bare, unpassivated (-111) surface of the monoclinic polymorph of HfO2, F atom (in F4W; bonded to W, and to Hf of the surface; F-W 2.02 Å, F-surface Hf 2.17 Å) of the adsorbed product of the step WF5* → WF4* + F* (earlier: WF6 dissociates at its bond to F), coverage 0.76 per nm² by HSE06 ΔSCF on r²SCAN+rVV10 geometries (remark: its lab check passed, but had no case like this; the product may have lower forms) → BE(F 1s) relative to E_vac of the surface prior to adsorption (single-line experimental calibration) 690.87 eV
AlN(0001) with 3/4 ML of F (1 ML = one per top-layer Al atom), surface F atom (bonded to Al; 0.1 Å below the adsorbate-free surface's top heavy atom; one of 6 alike) beside intact adsorbed acetylacetone (enol), coverage 1.00 per nm² by HSE06 ΔSCF on r²SCAN+rVV10 geometries (remark: its lab check passed, but had no case like this; the slab has an unscreened polarization field; the slab's own field lowers the top's lines by roughly 0.55 eV against the substrate's; a bond of the surface opens) → BE(F 1s) relative to E_vac of the surface prior to adsorption (single-line experimental calibration) 690.26 eV
clean NiSi(010) slab (Miller indices referred to the Pnma cell with b shortest), F atom (bonded to Ta, and to Ni of the surface) of intact adsorbed TaF5, coverage 0.89 per nm² by PBEsol ΔSCF on r²SCAN+rVV10 geometries (remark: its lab check passed, but had no case like this; the thin slab distorts; the surface is metastable, as it has a lower form; partly dissociated, with a bond stretched by over 18%; at best metastable, as a reacted form is lower) → F 1s core-level binding energy (CLBE, Fermi-level reference, aligned to one measured peak) 685.02 eV
wurtzite (B4) ZnO with a bare (10-10) surface, F atom (bonded to 3 Zn of the surface) of the adsorbed product of the step WF5* → WF4* + F* (earlier: WF6 dissociates at its bond to F), coverage 0.75 per nm² by PBEsol ΔSCF on r²SCAN+rVV10 geometries (remark: its lab check passed, but had no case like this; the product may have lower forms) → BE(F 1s) relative to E_vac of the surface prior to adsorption (single-line experimental calibration) 690.13 eV